CoNiSi4 (space group P4/mmm), +1.5% uniaxial strain along [001], other dimensions held / GGA-PBE / near-Fermi-level density of states (DOS, window half-width ≈ 0.2 eV) 0.212 states/eV per atom
Cd1 Se1 Te1 Zn1 (space group Pmm2) / PET-MAD-S 1.6 (machine-learned potential) / lowest zone-centre optic mode frequency (negative when imaginary) 50.14 cm-1